DFT results

At the harmonic transition-state theory on RPBE//rev-vdW-DF2 level, the elementary step cyclo[CH(SiCl3)CHCHCHCH]* → cyclo[CH(SiCl2)CHCHCHCH]* + Cl* over Si-terminated IrSi(011) (lattice parameters b < a < c) (remark: the barrier may be too low, as DFT didn't follow the whole path) shows a log10(k1/s⁻¹), forward step, T = 200 °C of -7.4, a log10(k1/s⁻¹), forward step, T = 300 °C of -3.8, a log10(k1/s⁻¹), forward step, T = 400 °C of -1.3, a log10 of the reverse rate coefficient in s⁻¹ per surface site at 300 °C, for unit coverages of the reacting species of -12.0 and a log10 of the reaction probability per incident gas molecule at 300 °C of -19.4.
At the r²SCAN+rVV10 level, a full inhibitor layer of bis(dimethylamino)dimethylsilane (bound by SiMe2(NMe2)2 → SiC6H17N2* + ½ H2) on bare Cu(111) surface (supercell area 1.48 nm², surface density 2.0 molecules per nm²) (remark: the full layer is unfavourable at 200 °C and 100 Pa; this layer may not form) shows an E_vac − EF of 2.94 eV.
According to HSE06 (partly with r²SCAN force constants) + T-matrix and Boltzmann transport, Ge on In's site in zinc-blende InP (F-43m) (charge +1, no free-carrier scattering, 1e20 defects/cm³) (remark: the same calculation in r2SCAN missed its lab check on dopants that give free carriers; the defect's scattering is probably a little low) has a lattice thermal conductivity at room temperature with a boundary scattering length of 20 nm of 4.11 W/m-K, a lattice thermal conductivity at room temperature with a boundary scattering length of 100 nm of 9.96 W/m-K and a lattice thermal conductivity at room temperature with a boundary scattering length of 1000 nm of 23.3 W/m-K.
At the r²SCAN level, In_Hf in monoclinic hafnium(IV) oxide (defect charge of -1) shows an In–O distance (4th nearest O atom) of 2.22 angstrom, a k_stretch(In–O) for the 4th nearest O of 3.2 eV/Å², an In–O distance (5th nearest O atom) of 2.26 angstrom, a k_stretch(In–O) for the 5th nearest O of 2.3 eV/Å², an In–O distance (6th nearest O atom) of 2.27 angstrom and a k_stretch(In–O) for the 6th nearest O of 1.6 eV/Å².